DFT results

clean (0001) facet of Ru, reaction [C6H15O3Si]* + HfCp(NMe2)3 → NMe2* + [C6H15O3Si]Hf(C5H5)(NMe2)2* (HfCp(NMe2)3 = (cyclopentadienyl)tris(dimethylamido)hafnium) at a full inhibitor layer of trimethoxy(propyl)silane (bound by Si(nPr)(OMe)3 → SiC6H15O3* + ½ H2; 1.9 per nm²), 1.57 nm² of surface per supercell | optB88-vdW//r2SCAN+rVV10 (remark: not checked against measurements; an unconfirmed saddle) | TS energy relative to separated reactants 1.68 eV | activation barrier relative to the adsorbed state 2.66 eV
Sc-doped wurtzite AlN with Sc on 41.7% of cation sites, (0001) film, ε_xx = ε_yy = +2%, single SQS cell (Al₂₈Sc₂₀N₄₈), single ferroelectric domain | DFT (LDA) (remark: not checked against measurements) | elastic tensor component C11 295 GPa | elastic tensor component C12 174 GPa | elastic tensor component C13 151 GPa | elastic tensor component C33 89 GPa | elastic tensor component C44 132 GPa
AlTi₂N (#194), Cu interstitial defect | DFT-r2SCAN | Bader charge on Cu -2.60 e | μ(Cu) 0.0 Bohr magnetons | defect relaxation volume 9.0 Å3 | d_min(Cu-Al) 2.19 Å | d_min(Cu-Ti) 2.78 Å
polar o-phase (Pca21) HfO₂ (001) film with 4 layers of metal ions and vacuum on both sides, polar axis along c, 2 H₂O adsorbed on each surface per 26 Å² cell | r2SCAN+rVV10 (remark: not checked against measurements; it may have no barrier to the lower form; only metastable) | polar displacement in the middle of the film as a fraction of the bulk value, along the bulk displacement direction 20 % | in-plane cation–anion polar displacement magnitude δ_∥ at the film center 0.075 Å | cation off-centering with respect to the anion sublattice in the middle of the film, toward the positive face 0.059 Å
MgO (#225), O-site P, μ_tot(q = +1) = 2 μB, μ_tot(q = 0) = 1 μB | HISS (remark: the carrier changes its orbital on the way; such barriers missed their lab check, and real ones can be far lower) | E_b (Marcus), hole capture, q = 0 0.53 eV
α-quartz SiO₂, Si-site P complexed with a H interstitial defect, charge +1, spin 1/2, about C1 symmetry, nucleus: O with 2 Si at 1.61 to 1.63 Å, 2.85 Å from the atom with the most spin | DFT-HSE06 (remark: this charge is never the stable one) | smallest-magnitude principal value of the ¹⁷O hyperfine tensor -3.12 MHz | principal component of A(¹⁷O) with the second-largest magnitude -3.19 MHz | principal component of A(¹⁷O) with the largest absolute value -9.30 MHz | core-polarisation term of the isotropic ¹⁷O HFCC 1.29 MHz
N in place of one Si atom 1.9 Å below the Si-terminated TaSi2(10-12) surface, N relaxes off the site | r2SCAN+rVV10 on rescaled rev-vdW-DF2 geometries (remark: the same calculation in rev-vdW-DF2 missed its lab check on pure metals) | ΔE for host + NH₃(g) → host with N in place of one Si + 3/2 H₂(g) + Si(s) 2.21 eV | solute segregation energy (zero at the corresponding site 4.2 Å deep, negative where this site is more stable) -0.97 eV
CuAl2 (I4/mcm), W on Cu's site, rich limits set by the pure elements or spontaneous vacancies, ignoring other compounds | optB86b-vdW on r2SCAN geometries (remark: not checked against measurements) | W impurity formation energy in the Cu-rich limit, referenced to bulk W 1.67 eV | W impurity formation energy in the Al-rich limit, referenced to bulk W 1.19 eV
uncovered (111) face of copper, Cr atom (in C5CrO5; bonded to 5 C, and to 2 Cu of the surface) of reacted Cr(CO)6 (split into C5CrO5 (on Cu) and CO (on Cu)), areal coverage of 1.14 per square nanometer | PBEsol ΔSCF on r2SCAN+rVV10 geometries (remark: its lab check passed, but had no case like this; its calibration, in a metal, may not carry over; other products may be lower; less sure for a transition metal in a compound) | Cr 2p3/2 binding energy (referenced to the Fermi level, calibrated to one measured line) 574.31 eV
heavily tellurium-doped 3C-SiC (F-43m) with 1.56% silicon-site substitution (7.6×10²⁰ cm⁻³), neutral dopants in a periodic supercell, undoped r2SCAN lattice parameters, without SOC | TASK on r2SCAN geometries (remark: the same calculation in HSE06 missed its lab check) | optical effective mass m*_opt from rigidly filling the undoped host's conduction band with as many electrons 0.348 m_e | ħω_p (unscreened, undoped host in the RBA, equal electron density) 2.45 eV
In-Ga-Zn oxide (amorphous, 2:1:3 metal atomic ratio), O atom (bonded to 1 In, 1 Ga and 1 Zn; 3.29 Å from the defect) at interstitial H (charge -1; as a hydroxyl; nearest metals Ga at 2.4 Å, Zn at 2.5 Å, Zn at 2.5 Å, In at 2.5 Å and Zn at 2.6 Å) | LAK on r2SCAN geometries (remark: such values missed their lab check; a learned potential made the glass; it may ionize in a larger cell; metals trap two of the electrons, and in HSE06 such forms are almost never as stable as charge +1; includes a lasting rearrangement of the glass) | ¹⁷O quadrupole coupling C_Q (eQV_zz/h) 3.92 MHz
the gas-phase ion-pair formation e⁻ + CCl2I → CClI⁺ + Cl⁻ + e⁻ | CCSD(T)//ωB97X-D3(BJ) (remark: not checked against measurements) | E_th (thermochemical, 0 K) 7.98 eV
ZnGaInO₄ (#10), native O interstitial, Ga and Zn ordered in rows, charge -1, spin 1/2, about Cs symmetry, nucleus: Ga with 5 O at 1.90 to 1.94 Å, 1.92 Å from the atom with the most spin | DD-PBE0 on HSE06 geometries (remark: this charge is never the stable one; the state is in doubt; the isotropic part lacks core polarization) | ⁶⁹Ga isotropic hyperfine coupling -48.8 MHz | axial hyperfine coupling constant b of ⁶⁹Ga (with A∥ = a + 2b) 1.31 MHz
He + Tl system (two neutral atoms in free space), lowest-energy state found, separate α and β spatial orbitals | scalar-relativistic PBE0 (remark: unlike r2SCAN's) | N↑ − N↓ at 0.6 Å separation 1
V single atom on pristine 1T-phase TiS₂ monolayer, free-standing | r2SCAN+rVV10 (remark: not checked against measurements) | E_b for penetration through the sheet, from the landing site 1.97 eV
reaction [Ba(H₂O)₉]²⁺ + C₅H₇O₂⁻ ⇌ [Ba(C₅H₇O₂)(H₂O)₇]⁺ + 2 H₂O in aqueous solution, ligand, in any protonation state: acetylacetonate | PBE0-D3(BJ)/SMD//B3LYP-D4 with no outer waters (remark: the same calculation in ωB97M-V/SMD missed its lab check; the method's mean absolute error on like measurements is 8.8 log units) | log10 K_assoc at T = 25 °C 5.9
ligand exchange reaction [Cr(H₂O)₆]³⁺ + NO₃⁻ → [Cr(NO₃)(H₂O)₅]²⁺ + H₂O in water, ligand, in any protonation state: nitrate | r2SCAN-D4/SMD//B3LYP-D4 with no outer waters (remark: the same calculation in ωB97M-V/SMD missed its lab check; the method's mean absolute error on like measurements is 8.8 log units) | log10 K_assoc at T = 25 °C 5.2
reaction NbCl₄(NCO)(g) → NbCl₄(g) + NCO(g) | PBE0-D3(BJ)//ωB97X-D3(BJ) (remark: not checked against measurements) | bond cleavage energy at 0 K 3.17 eV
gas-phase dissociative electron attachment e⁻ + TaCl2(OMe) → TaCl2⁻ + OCH3 | ωB97M-V//ωB97X-D3(BJ) (remark: not checked against measurements; spin-contaminated; a ground state's spin is unsure) | E_th (thermochemical, 0 K) 3.44 eV
Tc + Ag system (two neutral atoms in free space), lowest-lying state found, measured from the free-atom dissociation limit | scalar-relativistic PBE0 (remark: not checked against measurements) | interaction potential at an internuclear distance of 0.35 Å 8091.0 eV | interaction potential at an internuclear distance of 0.4 Å 5550.1 eV | interaction potential at an internuclear distance of 0.45 Å 3945.2 eV | interaction potential at an internuclear distance of 0.5 Å 2903.6 eV | interaction potential at an internuclear distance of 0.6 Å 1661.8 eV | interaction potential at an internuclear distance of 0.7 Å 970.0 eV
single Ir adatom on clean Ge(100)-p(2×2) with buckled dimers | r2SCAN+rVV10 (remark: this method missed its lab check on barriers; a lower site may have been missed; the adatom is metastable, as it's lower once it enters or rearranges the surface; it may sink or react before it hops) | lowest hopping diffusion barrier 0.967 eV | hopping barrier in the direction with the second-lowest diffusion barrier 1.262 eV
alpha-GaN, N-site P, μ_tot(q = +1) = 1 μB, μ_tot(q = 0) = 0 μB | DD-r2SCAN (remark: such values missed their lab check) | vertical transition energy for radiative electron capture, initial charge state +1 2.89 eV | vertical optical ionization energy, hole to the valence band, initial charge state +1 0.80 eV
gallium zinc oxide (amorphous, 1 Ga per 1 Zn), O atom (bonded to 2 Ga and 1 Zn at 1.79 to 2.37 Å), defect-free quenched configuration #1 | LAK on r2SCAN geometries (remark: such values missed their lab check; a learned potential made the glass) | ¹⁷O quadrupole coupling C_Q (eQV_zz/h) 3.81 MHz
HfO₂:Ce (Pca2₁, Ce on 12.5% of cation sites), (111) film with ε_xx = ε_yy = -2% in the film plane, one quasirandom Hf₂₈Ce₄O₆₄ supercell, monodomain, index 1 for the long axis, index 3 for the polarization direction relative to fluorite | DFT-r2SCAN (remark: not checked against measurements) | elastic tensor component C11 396 GPa | elastic tensor component C22 411 GPa | elastic tensor component C33 405 GPa | elastic tensor component C23 149 GPa | elastic tensor component C13 137 GPa | elastic tensor component C12 166 GPa